{"formula": "Ir(111)-(2×2)-O (0.25 ML O in fcc hollows) with 7.9 F per nm² adsorbed", "case": "reaction F(g) → F(surface), 1.02 nm² cell", "xc": "RPBE//r²SCAN+rVV10", "remark": "r2SCAN+rVV10 missed its lab check; a rebuilt layer, which a real surface needn't reach", "coverage-averaged reaction energy, 0 → this coverage [eV]": -2.89}
{"formula": "Cl adsorbed on clean Co(0001), coverage 4.8 nm⁻²", "case": "reaction HCl(g) → Cl(surface) + 1/2 H2(g), 0.63 nm² cell", "xc": "r²SCAN+rVV10", "remark": "this method missed its lab check", "coverage-averaged reaction energy, 0 → this coverage [eV]": -1.71}